1. Bi2CrKO7 (space group No. 5): DFT-PBEsol (remark: doubtful) density of states within about 0.4 eV of the Fermi energy 0.415 states/eV per atom
2. strontium aluminum niobate (space group No. 123): DFT-PBE me* 0.41 m_e